DFT results

thermal ALD of CoSi on Co/Si-terminated CoSi(100) from Co(Me-amd)2, then SiHCl3, then H2 (doses: 10 Pa for 2 s then 100 Pa for 10 s then 100 Pa for 10 s, with 5 s purges, Me-amd: N,N'-dimethylacetamidinate) was studied in a mean-field microkinetic model on RPBE//rev-vdW-DF2 (worse than guessing on published processes) (remark: this model missed its lab check; growth from the precursor alone may be false; the precursor already loosens a ligand as it lands; the model has no sink for the precursor's carbon, so any that stays limits growth; unlimited, CVD-like growth from an endless supply of gas, off the film's composition, with solid C favoured), where its net Co gain per ALD cycle at a substrate temperature of 100 °C equals 5.1 atoms/nm², its net Si gain per ALD cycle at a substrate temperature of 100 °C equals 0.091 atoms/nm², its net Co gain per ALD cycle at a substrate temperature of 200 °C equals 290 atoms/nm², its net Si gain per ALD cycle at a substrate temperature of 200 °C equals 2.5 atoms/nm², its net Co gain per ALD cycle at a substrate temperature of 300 °C equals 62 atoms/nm² and its net Si gain per ALD cycle at a substrate temperature of 300 °C equals 5.1 atoms/nm².
Within a mean-field microkinetic model on r2SCAN+rVV10//rev-vdW-DF2 (worse than guessing on published processes), thermally activated (plasma-free) ALD of CoSi2 on CoSi2(111) with Si termination, half-cycles in the order Co2(CO)8, Si3H8 (doses: 10 Pa for 2 s then 100 Pa for 10 s, with 5 s purges) (remark: this model missed its lab check; growth from the precursor alone may be false; the model has no sink for the precursor's carbon, so any that stays limits growth; unlimited, CVD-like growth from an endless supply of gas, with solid C favoured) is found to have a net Co gain per ALD cycle at a substrate temperature of 400 °C of 7.6 atoms/nm² and a net Si gain per ALD cycle at a substrate temperature of 400 °C of 15 atoms/nm².